| compound | space group | case | method | remark | calculated smallest direct gap [eV] |
|---|---|---|---|---|---|
| CsRbLa$_{2}$O$_{4}$ | P-6m2 | (0001) in-plane biaxial strain of +3%, no out-of-plane cell relaxation | DFT (PBEsol) | - | 3.120 |
| Rb4H2ClBr | P2/m | at 6 GPa | hybrid DFT (HSE06) | - | 4.813 |
| Ba$_{4}$N$_{2}$Se | Cmcm | - | DFT (PBEsol) | doubtful: the gap is so narrow that the bands may be crossed or inverted | 0.103 |
| LaAuO2 | R-3m | - | DFT (r2SCAN) | - | 2.953 |